First-principles data

C4O6 (P21/c) by mBEEF → strong optical absorption onset E_onset at 10 μm⁻¹ 4.283 eV, reflectance R at λ = 589 nm 7.281 %, index of refraction at 589 nm 1.739, extinction coefficient κ (λ = 589 nm) 0.000, index of refraction at 193 nm 1.332, extinction coefficient κ (λ = 193 nm) 0.042
PbSe (I-43m) by GW (G₀W₀@HSE06) → strong optical absorption onset E_onset at 10 μm⁻¹ 3.607 eV, reflectance R at λ = 589 nm 13.00 %, index of refraction at 589 nm 2.128, extinction coefficient κ (λ = 589 nm) 0.000, index of refraction at 193 nm 2.029, extinction coefficient κ (λ = 193 nm) 2.496 [experimental value: PbSe (rock-salt, Fm-3m): refractive index 4.85 (near infrared)]